Computed values

BPd₆SiSr₂ [No. 166] by r2SCAN => real relative permittivity (n² − k²) at 633 nm 3.8, imaginary part of the dielectric constant at a wavelength of 633 nm 18
Ba₂In₄IrRh [No. 38] by r2SCAN => real relative permittivity (n² − k²) at 633 nm -3.3, imaginary part of the dielectric constant at a wavelength of 633 nm 14
In₂Sr₃Zn₃ [No. 63] by r2SCAN => real relative permittivity (n² − k²) at 633 nm -5.7, imaginary part of the dielectric constant at a wavelength of 633 nm 17
Ag₄Al₃GaSr₂ [No. 115] by r2SCAN => real relative permittivity (n² − k²) at 633 nm -15, imaginary part of the dielectric constant at a wavelength of 633 nm 12
AsPPd₂Sr [No. 107] by r2SCAN => real relative permittivity (n² − k²) at 633 nm 0.31, imaginary part of the dielectric constant at a wavelength of 633 nm 15
Al₄CaLaRh₂ [No. 38] by r2SCAN => real relative permittivity (n² − k²) at 633 nm -3.3, imaginary part of the dielectric constant at a wavelength of 633 nm 12
CrFeTa₂ [No. 63] by r2SCAN => real relative permittivity (n² − k²) at 633 nm 2.8, imaginary part of the dielectric constant at a wavelength of 633 nm 32
Fe₃Ge₂In [No. 191] by r2SCAN => real relative permittivity (n² − k²) at 633 nm 5.6, imaginary part of the dielectric constant at a wavelength of 633 nm 24